r2SCAN+rVV10 run on S substituting for Cu at the coincidence interface of Al-terminated θ-CuAl2(001) with two sheets of graphene, 1.08 nm² per solute atom, 3:20 coincidence of surface unit cells, 15° in-plane rotation, strain in graphene of 3.5% and -0.4% (remark: not checked against measurements; an idealized interface, with no sites tried inside the graphene; the solute relaxes over 1 Å off that site) finished: segregation energy from its most stable form, off the lattice sites beside an empty Cu site, in bulk CuAl2 (negative if bound) (most stable site) = -1.82 eV
DFT-PBEsol run on Cl_Cu at the Al-terminated θ-CuAl2(001)/N-terminated WC-type TaN(0001) coincidence interface, 1 solute per 1.08 nm², 3:15 surface unit cell match, twist angle 15°, TaN strain 0.1% and -3.7% (remark: not checked against measurements; an idealized interface, with no sites tried inside the TaN; the solute relaxes over 1 Å off that site) finished: segregation energy from its most stable form, off the lattice sites beside an empty Cu site, in bulk CuAl2 (negative if bound) (most stable site) = -2.64 eV